## TiZr3N4 (Cmmm, no. 65), (201) surface
DFT-r2SCAN results
work function φ: 2.22 eV

## ReBiO4 (Cmcm, no. 63), (041) surface
DFT-r2SCAN results
work function φ: 4.06 eV

## Sn2CuLi2 (I41/amd, no. 141), (100) surface
r²SCAN+rVV10 results
work function φ: 4.13 eV

## Pd2Ge (Pnma, no. 62), (001) surface
DFT-r2SCAN results
work function φ: 4.58 eV

## Al9Pt3Na2 (Cmcm, no. 63), (310) surface
DFT-r2SCAN results
work function φ: 3.60 eV

## Bi5MgLa3 (P63/mcm, no. 193), (11-20) surface
r²SCAN+rVV10 results
work function φ: 3.75 eV

## Al4ZnNi2Hf (I4/mmm, no. 139), (101) surface, spin-unpolarized
DFT-r2SCAN results
work function φ: 4.64 eV

## GaFe4Mn (P-1, no. 2), (021) surface
DFT-r2SCAN results
work function φ: 4.58 eV

## ZrMoN (P4/nmm), (001) surface
DFT-r2SCAN results
work function φ: 2.80 eV

## In4SbTe3 (Pm-3m, no. 221), (110) surface
r²SCAN+rVV10 results
work function φ: 4.46 eV

## Al2Pd5Y (I4/mmm, no. 139), (116) surface
r²SCAN+rVV10 results
work function φ: 4.23 eV

## WC-type HfS (P-6m2), (0001) surface
r²SCAN+rVV10 results
work function φ: 5.09 eV